First-principles data

oxidation of the Ge–Si bond in Ge(OH)3-SiH3 (a cluster model of SiGe) by aqueous H2O2 in the presence of NH3, stepwise oxidation by 1 molar preassociated etchant with 3 added explicit waters | LC-ωPBE-D3(BJ)/SMD//B3LYP-D4 (remark: this method missed its lab check; ωB97M-V's barriers for Ge and SiGe are far above those from measured etch rates) | Gibbs free energy of activation ΔG‡ at 25 °C for the greatest climb from the reactants or any previously reached minimum 74.6 kJ/mol | log10 of the pseudo-first-order Eyring rate constant per bond in s⁻¹ at 25 °C and 1 mol/L preassociated etchant -0.3